{"compound": "Mn2B3", "space_group": "P6_3/mmc", "method": "HSE06", "bulk modulus K [GPa]": 322}
{"compound": "YTlSeTe", "space_group": "P-6m2", "method": "BEEF-vdW", "bulk modulus K [GPa]": 32}
{"compound": "Pt2SnWS8", "space_group": "C2/m", "method": "GFN1-xTB (tight binding)", "bulk modulus K [GPa]": 31}
{"compound": "OsRbCsO4", "space_group": "I-4", "method": "r2SCAN", "bulk modulus K [GPa]": 16}